Computed values

Q: What does DFT-r2SCAN give for tetragonal Ag10FO16P4Tc (I-4, tetragonal) (remark: the magnetic order is undecided)?
A: The largest atomic moment is 2.31 μB, the magnetisation is 0.11 T and the lead of parallel spins over the best other order is 0.0 meV per magnetic atom.

Task: estimate the DFT-r2SCAN result for Sr3PoO6 (P21/c).
Answer: bulk modulus 102 GPa